Computed values

1. tetragonal ZnSnO₂ (space group P4mm, #99): PBE (remark: doubtful: it includes the strain energy of another functional's geometry) energy of formation -1.12 eV/atom